First-principles data

When tetrakis(dimethylamido)hafnium adsorbed on Si0.5Ge0.5(100)-(2×1) with the dangling bond of each dimer atom saturated by one H (1.22 nm² cell) is calculated with r2SCAN+rVV10 (remark: one random arrangement of the alloy), the d(Hf_ads–H_surf), shortest is 3.10 Å.

When (cyclopentadienyl)trimethoxohafnium adsorbed on Si(100)-(2×1) with two H per dimer, one on each dimer atom (1.18 nm² cell) is calculated with r2SCAN+rVV10, the d(Hf_ads–H_surf), shortest is 3.20 Å.